Computed values

cyclo[CH(O)CH2CH2CHCHCH2CH2CH]_ads → cyclo[CCH2CH2CH(O)CHCH2CH2CH]_ads + H_ads at the rhodium (211) surface / harmonic transition-state theory on optB88-vdW//rev-vdW-DF2 (remark: the same calculation in rev-vdW-DF2 missed its lab check on barriers) / log₁₀ of the forward rate constant kf (s⁻¹) at 200 °C: 9.2 / log₁₀ of the forward rate constant kf (s⁻¹) at 300 °C: 9.8 / log₁₀ of the forward rate constant kf (s⁻¹) at 400 °C: 10.3 / base-10 logarithm of the per-site reverse rate constant in s⁻¹ at 300 °C and unit coverages: 7.0